Calculations on the gas-phase dissociative ionization e⁻ + (SiMe2OMe)2O → CH3Si(O)(CH3)OSi(CH3)2OCH3 + CH3⁺ + 2 e⁻ (parent molecule: 1,3-dimethoxytetramethyldisiloxane) with ωB97M-V//ωB97X-D3(BJ) (remark: not checked against measurements) yield a 0 K thermochemical limit for the reaction of 13.71 eV.
Calculations on the gas-phase dissociative electron attachment e⁻ + CuCl(N2) → CuCl⁻ + N2 with B2GP-PLYP-D3(BJ)//ωB97X-D3(BJ) (remark: not checked against measurements) yield a 0 K thermochemical limit for the reaction of -0.16 eV.
With CCSD(T)//ωB97X-D3(BJ), we obtain for the gas-phase dissociative ionization e⁻ + GaH2(OMe) → GaH(OMe)⁺ + H + 2 e⁻ (remark: not checked against measurements) a 0 K thermochemical limit for the reaction of 10.46 eV.
With B2GP-PLYP-D3(BJ)//ωB97X-D3(BJ), we obtain for dissociative ionization of gaseous Fe(CO)3(N2) by electron impact to give Fe(CO)3 + N2⁺ + 2 e⁻ (remark: not checked against measurements; spin-contaminated) a 0 K thermochemical limit for the reaction of 15.92 eV.
With B2GP-PLYP-D3(BJ)//ωB97X-D3(BJ), we obtain for the gas-phase dissociative electron attachment e⁻ + AlMe(CF3) → Al(CF3) + CH3⁻ (remark: not checked against measurements) a 0 K thermochemical limit for the reaction of 1.86 eV.
Calculations on the gas-phase dissociative ionization e⁻ + Mo(NtBu)2Cl → Mo(NtBu)2⁺ + Cl + 2 e⁻ with ωB97M-V//ωB97X-D3(BJ) (remark: not checked against measurements) yield a 0 K thermochemical limit for the reaction of 11.01 eV.
With r²SCAN-D4//ωB97X-D3(BJ), we obtain for the gas-phase dissociative electron attachment e⁻ + AsCl3 → AsCl2⁻ + Cl (remark: not checked against measurements; a ground state's spin is unsure) a 0 K thermochemical limit for the reaction of 1.56 eV.
Calculations on the appearance of H⁺ from gaseous CH2Br2 under electron impact (co-products: CHBr2 + 2 e⁻) with CCSD(T)//ωB97X-D3(BJ) yield a 0 K thermochemical limit for the reaction of 17.72 eV.
Calculations on the reaction Al(OH)3(g) + e⁻ → Al(OH)2⁺(g) + OH⁻(g) + e⁻ with CCSD(T)//ωB97X-D3(BJ) (remark: not checked against measurements; a structure keeps a stray imaginary mode) yield a 0 K thermochemical limit for the reaction of 11.03 eV.
Calculations on the gas-phase dissociative ionization e⁻ + SnMe3(vinyl) → SnMe2(vinyl)⁺ + CH3 + 2 e⁻ with ωB97M-V//ωB97X-D3(BJ) (remark: not checked against measurements) yield a 0 K thermochemical limit for the reaction of 9.23 eV.
With r²SCAN-D4//ωB97X-D3(BJ), we obtain for the gas-phase dissociative ionization e⁻ + GeCl3(StBu) → GeCl2(StBu) + Cl⁺ + 2 e⁻ (remark: not checked against measurements) a 0 K thermochemical limit for the reaction of 16.70 eV.
With ωB97M-V//ωB97X-D3(BJ), we obtain for the gas-phase dissociative ionization e⁻ + HfCp(NMe2)2 → HfCp(NMe2) + NMe2⁺ + 2 e⁻ (remark: not checked against measurements; spin-contaminated; a ground state's spin is unsure; the ion is taken intact, though it has a lower isomer) a 0 K thermochemical limit for the reaction of 12.69 eV.